Simulation summary

According to r2SCAN ΔSCF on r2SCAN+rVV10 geometries, a C atom (bonded to H, 2 C and Pt) of intact adsorbed Pt(MeCp)Me3 on Ru(0001) (clean surface) (coverage 0.99 per nm²) (remark: not checked against measurements; partly dissociated, with a bond stretched by over 18%; at best metastable, as a reacted form is lower) has a core-level C 1s binding-energy shift (relative to C bonded to H, 2 C and Pt in gaseous Pt(MeCp)Me3, 1.41, 1.43 and 2.33 Å from its heavy neighbours, after adding the adsorbate-free surface's work function) of -1.40 eV, an initial-state part of the C 1s shift (relative to C bonded to H, 2 C and Pt in gaseous Pt(MeCp)Me3, 1.41, 1.43 and 2.33 Å from its heavy neighbours, after adding the adsorbate-free surface's work function) of 0.91 eV and a final-state (screening) part of the C 1s shift (relative to C bonded to H, 2 C and Pt in gaseous Pt(MeCp)Me3, 1.41, 1.43 and 2.33 Å from its heavy neighbours, after adding the adsorbate-free surface's work function) of -2.31 eV.
At the rev-vdW-DF2 level, the band of the antisymmetric B-O stretch of OH bonded to B (one mode per cell) at the reacting site before the step B-O-H* + HfCl4 → B-O-HfCl3* + HCl (earlier: BCl3 binds at O-H and loses Cl as HCl, then H2O replaces the grafted group's Cl with OH, releasing HCl (twice)) on α-cristobalite SiO<sub>2</sub>(101) slab bearing 4.9 single silanols (≡Si-OH) per square nanometer of surface (1.6 nm² cell) (remark: such values missed their lab check in r2SCAN+rVV10) shows a vibrational frequency in the harmonic approximation of 1338 cm⁻¹.
According to DD-PBE0 on HSE06 geometries, a tin-for-lanthanum substitution in hexagonal lanthanum(III) oxide (charge -2, spin 1/2, about C1 symmetry) (remark: this charge is never the stable one) has a total lanthanum spin population of 0.18 electrons, a total oxygen spin population of 0.41 electrons and a total tin spin population of 0.41 electrons.
At the HSE06 on r2SCAN geometries level, an O atom (bonded to 3 Ga at 1.82 to 1.98 Å) in amorphous In-Ga-O with In:Ga = 1:5 (defect-free, quenched sample 5) (remark: such values missed their lab check; a learned potential made the glass) shows a nuclear quadrupole coupling constant C_Q of ¹⁷O of 4.85 MHz.
At the HSE06 hybrid DFT level, a phosphorus-for-silicon substitution in beta-silicon nitride (charge -3, P relaxed off the site, like an interstitial beside a vacancy) shows an on-site IFC of P (softest axis) of 11.1 eV/Å², an on-site force constant of P along the intermediate principal axis of 18.8 eV/Å² and a largest eigenvalue of the on-site force-constant matrix of P of 28.7 eV/Å².
At the r2SCAN+rVV10 + harmonic transition-state theory on rescaled r2SCAN geometries and vibrations level, migration of the chlorine interstitial in titanium aluminide in P4/mmm (in the fastest direction, along [001], under 1 bar each of HCl and H2, as if the solution stayed dilute and no compound formed) (remark: not checked against measurements; run without spin, though r2SCAN would give the crystal moments) shows a common logarithm of the permeability coefficient in atoms per metre per second at 100 °C of -44.5, a common logarithm of the permeability coefficient in atoms per metre per second at 400 °C of -16.7 and a common logarithm of the permeability coefficient in atoms per metre per second at 800 °C of -3.8.
At the LAK ΔSCF on r2SCAN geometries level, an In atom (with a share of the trapped electrons; neighbours O at 2.07, 2.22, 2.23 and 2.34 Å; H at 1.70 Å; nearest metal Ga at 2.88 Å; 1.7 Å from the defect) at an O vacancy with one H 2.3 Å away (charge -1; as H on metal; the missing O was bonded to 4 In; the metals nearest to the vacant site are Ga at 1.6 Å, In at 2.2 Å, In at 2.3 Å, In at 2.6 Å and In at 3.7 Å) in amorphous In-Ga oxide (In:Ga = 3:1) (remark: not checked against measurements; a learned potential made the glass; it may ionize in a larger cell; metals trap two of the electrons, and in HSE06 such forms are almost never as stable as charge +1; without the cell's charged background, about 0.2 eV higher per unit of positive charge) shows an In 3d BE shift vs. mean In BE of the defect-free film of 0.23 eV.
According to LAK on r2SCAN geometries, a Zn atom (bonded to 4 O; 3.62 Å from the defect) at interstitial H (charge +1; as a hydroxyl; nearest metals Zn at 2.3 Å, Zn at 2.4 Å, Ga at 2.8 Å, Zn at 3.1 Å and Ga at 3.2 Å) in amorphous oxide with a metal composition of In:Ga:Zn = 1:1:2 (remark: such values missed their lab check; a learned potential made the glass) has a zinc-67 quadrupolar coupling C_Q of -15.8 MHz.
According to optB88-vdW//rev-vdW-DF2, the reaction AlH2(N(CH3)3)* → AlH2* + N(CH3)3* on Al/Cu-terminated θ-CuAl2(101) (remark: this method puts whole depositions too far uphill) has an energy of reaction with all species adsorbed separately of 0.11 eV.
At the DFT (PBEsol) level, rock salt AlN with Ti on 8.33% of the cation sites and C on 8.33% of the anion sites (stress-free, one quasi-random Al44Ti4C4N44 cell) (remark: not checked against measurements) shows a lattice parameter a of 4.080 Å.
According to r2SCAN on HSE06 geometries, Cl on O's site next to Si on Al's site in alpha-Al2O3 in R-3c (charge -1, spin 1/2, about C1 symmetry, nucleus: O with 4 Al at 1.87 to 1.98 Å, 2.72 Å from the atom with the most spin) has a ¹⁷O quadrupolar coupling constant C<sub>Q</sub> of 2.52 MHz and a net unpaired spin inside the atomic Voronoi polyhedron of 0.020 electrons.
According to r2SCAN meta-GGA, an O atom (bonded to 1 Ga and 2 Zn; 3.73 Å from the defect) at interstitial H (charge -1; as a hydroxyl; nearest metals Zn at 2.4 Å, Ga at 2.5 Å, Ga at 2.6 Å, Zn at 2.6 Å and Ga at 2.9 Å) in amorphous Ga-Zn-O with Ga:Zn = 1:1 (remark: not checked against measurements; a learned potential made the glass; metals trap two of the electrons; without the cell's charged background, about 0.2 eV higher per unit of positive charge; with the core hole its sign may differ) has an initial-state O 1s core-level shift (CLS) from the mean O binding energy in the defect-free film of -0.31 eV and an initial-state chemical shift of the O 1s XPS binding energy from the same atom's defect-free value of 0.06 eV.